Calculated properties

HSE06 run on C22H30CoN12O8 (space group P-1) finished: computed Eg (direct) = 4.16 eV
r2SCAN run on potassium indium oxide (K₆InO₄) (space group #186) finished: computed band gap Eg = 0.00 eV